crystal & system & functional & surface formation energy [J/m2] \\
\hline
NaCl-type SnSe & (110) facet, 10.5 Å thick & LDA & 0.55 \\